First-principles data

CsMn2P2 (I4/mmm, #139), Cs-site Ba, 1 of 5 replaced by GGA-PBE → density of states within about 0.4 eV of the Fermi level 0.663 states/eV per atom, spin polarisation near the Fermi level -57.43 %, net spin moment of the cell 17.28 μB, largest spin moment on one atom 1.861 μB